Simulation summary

bare β-Ga2O3(010), ordered monolayer of the alcohol C8H18O (R-OH → RO* + H*, R = octyl, H* on a surface anion), 1.46 molecules per nm², 1 per cell by r2SCAN+rVV10 on rev-vdW-DF2 geometries (remark: not checked against measurements; the uncoated surface has a lower, rebuilt form; includes a rearrangement of the surface) → average reaction energy per adsorbate (uncoated surface and gas as reference, negative = favourable) -3.27 eV
a-InGaZnO (In:Ga:Zn = 5:1:6), O atom (neighbours Zn at 1.93 Å (which has 4 O), Zn at 1.94 Å (4 O), Ga at 2.02 Å (5 O), In at 2.25 Å (6 O)), melt-quench model no. 6, without defects by r2SCAN meta-GGA (remark: not checked against measurements; a learned potential made the glass) → initial-state O 1s core-level binding energy shift relative to the O average in the defect-free film -0.29 eV
Ge(111), with one H on each top Ge atom, after adsorbing 3.2 HCl per nm², reaction HCl(g) → HCl(surface, split or whole), 1.25 nm² cell by RPBE//r2SCAN+rVV10 (remark: r2SCAN+rVV10 missed its lab check on metals; a rebuilt layer, which a real surface needn't reach) → cumulative average reaction energy up to this coverage, starting from zero 0.03 eV, average ΔE of reaction over the coverage range from 2.4 per nm² to the present coverage -0.18 eV
pristine (10-10) facet of hexagonal wurtzite ZnO, etch step *OH + *OH → *O + H2O(g) (H2O forming from OH and a neighbouring OH; once the site has reacted with 2 HBr), in-plane cell area of 1.34 nm² by HSE06-D3(BJ)//r2SCAN+rVV10 (remark: not checked against measurements; the initial surface may have a lower form) → reaction energy ΔE with the products at infinite separation 2.13 eV, ΔE (adsorbed products, before desorption) 1.21 eV
Ti(C6H6)2* dissociation into Ti(C6H6)* and C6H6* on the N/Ti-terminated TiN(100) surface by RPBE//rev-vdW-DF2 (remark: this method puts whole depositions too far uphill) → ΔrE for separately adsorbed species 0.34 eV
alpha-alumina (R-3c), gallium–hafnium complex (Ga_Al–Hf_Al), charge 0, spin 1/2, about C3 symmetry, nucleus: Hf with 6 O at 2.04 to 2.09 Å, part of the defect, 2.67 Å from the atom with the most spin by r2SCAN on HSE06 geometries (remark: hardly checked against measurements for such a metal; this charge is never the stable one; the orbital term is left out, and may be large; the isotropic part lacks core polarization) → isotropic hyperfine coupling constant of ¹⁷⁷Hf 30.4 MHz, dipolar ¹⁷⁷Hf hyperfine coupling constant T (A∥ = a_iso + 2T) 4.99 MHz
thermal ALD cycle TaI5 → purge → Al(CH3)3 → purge for Al3Ta on the Al-terminated (110) surface of Al3Ta, doses: 10 Pa for 2 s then 100 Pa for 10 s, with 5 s purges by a mean-field microkinetic model on rev-vdW-DF2 (worse than guessing on published processes) (remark: this model missed its lab check; growth from the precursor alone may be false; saturation is unsure, as dense layers rebuild the surface; no growth of Al3Ta, with solid C favoured; that may be false, as this functional puts deposition too far uphill; not yet steady) → net growth per cycle of aluminum at a deposition temperature of 300 °C -0.012 atoms/nm², net growth per cycle of tantalum at a deposition temperature of 300 °C 0.00 atoms/nm²
the gas-phase protolysis Sn(CH3)I3 + HI → SnI4 + CH4 by PW6B95-D3(BJ)//ωB97X-D3(BJ) (remark: the same calculation in ωB97M-V missed its lab check on activation energies) → 298 K activation enthalpy for the singlet channel measured from the separated-reactant asymptote 133.1 kJ/mol
monoclinic hafnium oxide, yttrium–lithium complex (Y_Hf–Li_i), charge +1, spin 1/2, about C1 symmetry, nucleus: O with 3 Hf at 2.04 to 2.18 Å, 2.65 Å from the atom with the most spin by PBEsol on HSE06 geometries (remark: a lower, rearranged state exists) → ¹⁷O hyperfine coupling (Axx + Ayy + Azz)/3 -8.13 MHz, electron–nuclear dipolar coupling constant T for ¹⁷O (A∥ = A_iso + 2T) -18.3 MHz, ¹⁷O CQ -1.72 MHz, ∫(ρ↑ − ρ↓) dV over the atom's Voronoi cell 0.118 electrons
aqueous conversion of [Ca(HSO4)(H2O)7]⁺ (square antiprismatic, singlet, ligand bound by 1 sulfuryl O, protonated at sulfuryl O) to [Ca(HSO4)(H2O)5]⁺ (pentagonal bipyramidal, singlet, ligand bound by 2 sulfuryl O, protonated at sulfuryl O), balanced by liquid water; ligand, in any protonation state: sulfate by LC-ωPBE-D3(BJ)/SMD//B3LYP-D4 with no outer waters (remark: not checked against measurements) → standard Gibbs free energy change at 25 °C -3.7 kJ/mol
Ga substituting for Al near the interface of Al2O3 on Al0.25Ga0.75N(0001), 2.2 Å deep in a-Al2O3 on Ga-face Al0.25Ga0.75N (0001), interface 1, 5 O neighbours by HISS (remark: one site in one model; shallow levels aren't counted) → stable charge from the valence band maximum to the conduction band minimum of Al0.25Ga0.75N 0.00 e
slab of Si(110) whose top-layer atoms are each capped with one H, etch step (*Si)(*SiH)2SiI + I2(g) → (*SiH)2SiI2 + *SiI (I2 breaking the Si-Si back bond), in-plane cell area of 1.25 nm² by HSE06-D3(BJ)//r2SCAN+rVV10 (remark: not checked against measurements) → ΔE_rxn (separated reactants → product, best site found) -0.09 eV
a-Al2O3 on a-In3GaZn2O8, Al atom (bonded to 3 O at 1.71 to 1.78 Å and 1 N at 1.89 Å; bonded to the added N; 0.5 Å into the amorphous Al2O3 from the interface) at an O vacancy with added N (charge +1; 0.1 Å into the amorphous In3GaZn2O8 from the interface) in a stack by r2SCAN ΔSCF on HSE06 geometries (remark: atoms' shifts narrowly missed their lab check; one small model of the interface; the frozen core made Al's shifts 12% off in test molecules) → Al 2p core-level shift relative to the same atom in the defect-free structure 0.56 eV
a-InGaZnO (In:Ga:Zn = 1:3:6), O atom (bonded to 2 Ga and 1 Zn at 1.82 to 1.89 Å), melt-quench model no. 6, without defects by r2SCAN meta-GGA (remark: such values missed their lab check; a learned potential made the glass) → ¹⁷O C_Q 4.59 MHz, EFG tensor asymmetry 0.51
Mo(PF3)6* → Mo(PF3)5* + PF3* on silicon-terminated tetragonal MoSi2(112) with 2.4 preadsorbed Cl/nm², A = 1.65 nm² by harmonic transition-state theory on r2SCAN+rVV10//rev-vdW-DF2 (remark: the same calculation in rev-vdW-DF2 missed its lab check on clean surfaces' barriers; may be too fast, as any rise to the separated fragments isn't counted) → log10 of the forward rate coefficient in s⁻¹ at 200 °C -4.5, log10 of the forward rate coefficient in s⁻¹ at 300 °C -1.3, log10 of the forward rate coefficient in s⁻¹ at 400 °C 0.9, log₁₀ of the reaction probability per gas-surface collision at 300 °C, without blocking by the layer -13.1
α-cristobalite SiO2(101) with 4.9 single silanols per nm², band of the O-H stretch of OH bonded to Si (one mode per cell) at the reacting site after the step Hf-O-H* + ZnEt2 → Hf-O-ZnEt* + C2H6 (earlier: HfCl4 binds at O-H and loses Cl as HCl, then H2O replaces the grafted group's Cl with OH, releasing HCl (three times)), 1.6 nm² cell by r2SCAN+rVV10 (remark: the product may have lower forms) → average length of the bonds undergoing the stretching vibration 0.962 Å, axial component of the bond's Cartesian interatomic force constant 49.6 eV/Å²
ZrSSe (S/Zr/Se, bottom to top) atop monolayer PtSe2, AbC AcB stacking, stacking listed bottom to top, anions in uppercase, layers strained to a common in-plane lattice constant by DFT-LDA (remark: not checked against measurements) → Ev vs. top-surface vacuum level -5.752 eV, EC − E_vac,top -5.492 eV
the gas-phase dissociative electron attachment e⁻ + AsH2(hmds) → AsH2⁻ + hmds, hmds: bis(trimethylsilyl)amido by B2GP-PLYP-D3(BJ)//ωB97X-D3(BJ) (remark: not checked against measurements) → thermochemical onset at 0 K 1.87 eV
silicon carbide (P6_3mc), silicon on the carbon sublattice at the C core of a basal 90° Shockley partial, 4H polytype, Burgers vector 1/3⟨1-100⟩, line along ⟨11-20⟩, glide plane (0001), core structure: glide set, with the single-period reconstruction, one defect per 12.3 Å of line by r2SCAN meta-GGA (remark: this method missed its lab check in Si; the clean core has a lower form, which was corrected for) → defect–dislocation binding energy at EF = EV + 0.51 eV, positive for attraction 2.52 eV, defect–dislocation binding energy at EF = EV + 2.07 eV, positive for attraction 3.01 eV
ionizing electron–Se(CF3)2 collision in the gas phase that yields the Se(CF3) cation, a neutral CF3 fragment and 2 free electrons by CCSD(T)//ωB97X-D3(BJ) (remark: not checked against measurements) → thermochemical onset at 0 K 12.65 eV
amorphous ternary oxide containing indium and zinc in a mole ratio of 5 to 1, O atom (bonded to 3 In and 1 Zn at 2.06 to 2.27 Å), melt-quench model no. 6, without defects by HSE06 on r2SCAN geometries (remark: such values missed their lab check; a learned potential made the glass) → ¹⁷O C_Q -0.83 MHz
glassy Nb2O5, one Kr atom, at one cell's bottleneck, in a ring of 6 Nb and 6 O atoms, centred 1.84 Å from the nearest atom of the undisturbed glass, closest contact Kr to O 2.70 Å, at the transition state by r2SCAN+rVV10 (remark: a learned potential made the glass) → guest harm. vib. freq. (highest, glass fixed) 190 cm^-1, guest harm. vib. freq. (2nd highest, glass fixed) 150 cm^-1
substitutional C on the Si site with added H near the SiO2/4H-SiC{0001} interface, 6.4 Å inside 4H-SiC from interface 2, SiO2/4H-SiC on the (000-1) C face by HSE06 hybrid DFT (remark: one site in one model) → net spin magnetic moment in charge state -1 0.00 μB
gaseous Fe(C4H6), name: (butadiene)iron by G0W0@ωB97X-D3(BJ)//ωB97X-D3(BJ) (remark: not checked against measurements) → EB of occupied level 7 (numbered from the HOMO, degenerate levels grouped) 10.9 eV, EB of occupied level 8 (numbered from the HOMO, degenerate levels grouped) 11.2 eV, EB of occupied level 9 (numbered from the HOMO, degenerate levels grouped) 11.4 eV, EB of occupied level 10 (numbered from the HOMO, degenerate levels grouped) 11.6 eV, EB of occupied level 11 (numbered from the HOMO, degenerate levels grouped) 11.8 eV, EB of occupied level 12 (numbered from the HOMO, degenerate levels grouped) 12.0 eV